[r2SCAN] Bi4MgO8(001) (P-1), top layer half a plane of Bi, then Bi and O: perpendicular relaxation of the outermost bismuth atoms away from the slab's central plane = -0.40 Å
[r²SCAN with HSE06 band edges] Ba2YTaO6 (barium yttrium tantalate) (Fm-3m), Ti substituting for Ta (TiTa) (remark: The perfect crystal gains by a distortion that a defect or a carrier set off in another calculation, so it is probably unstable at 0 K, and these numbers are for the undistorted form): ZPL position for electron capture by a center of charge 0 = 4.04 eV, relaxation energy for electron capture in charge state 0 = 1.26 eV, average vibrational quantum for electron capture by a centre of charge 0 = 54 meV, S (Huang–Rhys, lower bound) for e⁻ capture at q = 0 = 23.5, classical barrier for nonradiative electron capture in the 0 charge state = 1.52 eV, peak emission energy Eem for electron capture at charge 0 (if radiative) = 2.77 eV
[r²SCAN+rVV10 with HSE06 band edges] CaZn2Sb2 (P-3m1), Zn interstitial (Zn_i), in the growth regime where the defect forms most readily (remark: further charges may be stable): defect formation energy at the valence band maximum (q = +2) = 1.54 eV, defect formation energy at the valence band maximum (q = 0) = 1.33 eV
[HSE06] AgFeS2 (silver iron sulfide) (I-42d), (101) slab, top layer Ag, then S, from the bulk band edges: electron affinity (EA) = 4.53 eV
[r²SCAN with HSE06 band edges] ZnAl2GeN4 (I-42m), Al-on-Zn antisite (AlZn): (0/+) donor level above the valence band = 4.18 eV, (0/+) donor level below the conduction band = 0.05 eV
[r²SCAN with HSE06 band edges] Cu2MgSiTeSe3 (Cm), Al on Mg's site, in the growth that favours it most: formation energy for EF in the middle of the band gap = 0.85 eV
[r²SCAN+rVV10 with HSE06 band edges] LaSb3Te6 (P21/m), Te on Sb's site, site 2e at 0.95 0.25 0.69, in the growth that favours it most: defect formation energy at the valence band maximum (q = +1) = 0.73 eV, defect formation energy at the valence band maximum (q = 0) = 1.19 eV, defect formation energy at the valence band maximum (q = -1) = 1.67 eV
[r²SCAN+rVV10 with HSE06 band edges] Bi2MgSe4 (R-3m), Al substituting for Mg (AlMg), in the growth regime where the defect forms most readily: formation energy for EF in the middle of the band gap = 0.47 eV
[r2SCAN] NbNiP (Pnma), dilute limit of Cu doping (remark: it replaces Ni): solution energy at the solubility limit = 0.63 eV, volume difference relative to the pure host = 1.7 Å³ per solute atom
[r2SCAN] PuS (plutonium monosulfide) (R-3m), (0001) slab, top layer S, then Pu: WF = 5.61 eV
[HSE06] anti-Ruddlesden-Popper Ca4P2O(101), top layer half a plane of CaO, then Ca, from the bulk band edges: electron affinity (EA) = 0.95 eV
[HSE06] β-gallium oxide, Co substituting for Ga (CoGa), 4i position, fractional coordinates 0.34, 0, 0.19 (remark: further charges may be stable): (0/+) donor level above the valence band = 0.83 eV, (0/+) donor level below the conduction band = 3.37 eV, (-/0) acceptor level above the valence band = 2.51 eV, (-/0) acceptor level below the conduction band = 1.70 eV
[r²SCAN with HSE06 band edges] delafossite copper indium oxide (R-3m), interstitial H atom (H_i), in the growth regime where the defect forms most readily (remark: further charges may be stable): formation energy for EF in the middle of the band gap = 1.37 eV
[HSE06] CaPdTeO6(0001) (P-31c), top layer half a plane of Ca, then 3 O, from the bulk band edges: VBM depth below vacuum = 5.98 eV
[r2SCAN] Chevrel-phase SnMo6Se8(10-11), top layer Sn, then Se and, on the other side, top layer Se, then MoSe: mean surface energy γ = 0.33 J m-2, average of the principal surface stresses (mean of both faces, tension positive) = 0.2 N/m
[r²SCAN+rVV10] KZnSb(10-10) (P63/mmc), top layer Zn (out of ZnSb), then Sb (out of ZnSb) and 2 K, from the bulk band edges: VBM depth below vacuum = 2.99 eV
[r²SCAN with HSE06 band edges] 3R-silver gallium oxide, interstitial H atom (H_i), host decomposition products as atomic reservoirs: defect formation energy at the valence band maximum (q = +1) = 0.44 eV, defect formation energy at the valence band maximum (q = 0) = 2.42 eV, defect formation energy at the valence band maximum (q = -1) = 4.95 eV
[HSE06] Y5ScN6 (C2/m), S substituting for N (SN), Wyckoff 8j, x = 0.24, y = 0.34, z = 0.75: (0/+) donor level above the valence band = 1.07 eV, (0/+) donor level below the conduction band = 0.00 eV
[r2SCAN] BaNbRhAs2(001) (I-4m2), top layer half a plane of Ba, then As: E_surf = 0.62 J m-2
[HSE06] monoclinic hafnium oxide, H–La defect pair (H_i–La_Hf): complex binding energy for La_Hf⁰ + H_i⁺ ⇌ (La_Hf-H_i)⁺ (energy released on pairing) = 0.20 eV, complex binding energy for La_Hf⁻ + H_i⁺ ⇌ (La_Hf-H_i)⁰ (energy released on pairing) = 0.43 eV, complex binding energy for La_Hf⁻ + H_i⁻ ⇌ (La_Hf-H_i)²⁻ (energy released on pairing) = 0.17 eV
[r²SCAN+rVV10 with HSE06 band edges] PdGeSeS2 (C2/m), Al substituting for Ge (AlGe): unpaired-electron count n_unp at a net charge of 0 = 1, unpaired-electron count n_unp at a net charge of -1 = 0.00
[r²SCAN with HSE06 band edges] SrSeO3 (strontium selenite) (P21/m), Sr interstitial (Sr_i), in the growth regime where the defect forms most readily (remark: further charges may be stable): defect formation energy at the valence band maximum (q = +2) = -1.35 eV, defect formation energy at the valence band maximum (q = +1) = 2.27 eV, defect formation energy at the valence band maximum (q = 0) = 4.81 eV
[r2SCAN] rock salt calcium oxide(110), top layer CaO, then CaO, from the bulk band edges: electron affinity (EA) = 0.19 eV [lab value: CaO (Fm-3m): electron affinity 1 eV]
[r2SCAN] TmRuB2 (Pnma), (001) surface, ending in Ru over Tm: perpendicular relaxation of the outermost ruthenium atoms away from the slab's central plane = -0.21 Å
[HSE06] Cu2HgSiTe3S(11-1) (Cm), top layer half a plane of Hg, then Te, from the bulk band edges: VBM depth below vacuum = 4.83 eV
[r2SCAN] BiCu2O4(110) (I41/a), top layer O, then 2 Cu, from the bulk band edges: electron affinity (EA) = 5.53 eV
[r2SCAN] YbNi4Au(100) (F-43m), top layer Au, then 2 Ni and, on the other side, top layer 2 Ni, then Yb: mean surface energy γ = 1.97 J m-2, average of the principal surface stresses (mean of both faces, tension positive) = 0.9 N/m
[r²SCAN+rVV10] PbInBr2Cl (Cmcm): nearest-neighbour bond length d(Pb–Cl) = 2.87 Å, nearest-neighbour bond length d(Pb–Br) = 3.03 Å, nearest-neighbour bond length d(In–Cl) = 3.11 Å
[r2SCAN] fergusonite gadolinium niobate: volume per atom = 12.7 Å³/atom
[r2SCAN] Al0.75Mn0.25B2 (P6/mmm), substitutionally disordered alloy: E_f = -0.10 eV/atom
[r²SCAN with HSE06 band edges] Ba3Zr2O7 (I4/mmm), Zr vacancy (remark: further charges may be stable): photoluminescence linewidth at 300 K for recombination of a conduction-band electron with the defect in charge state -3 = 0.53 eV
[r2SCAN] FeB4 (Pnnm), (100) surface, ending in B over 2 B: WF = 6.09 eV